DFT results

- diamond (C), S_{C}–S_{C} center, charge 0, C2h but nearly D3d symmetry: r2SCAN length of the defect's S-S bond 1.628 Å, total spin magnetic moment 0 Bohr magnetons